First-principles data

## amorphous InGaZnO4 generated with a cooling rate of 270 K/ps, O atom (bonded to 1 In, 1 Ga and 1 Zn at 1.89 to 2.05 Å), defect-free, quenched sample 4
LAK on r²SCAN geometries results
remark: such values missed their lab check; a learned potential made the glass
¹⁷O quadrupolar coupling constant C_Q: -3.97 MHz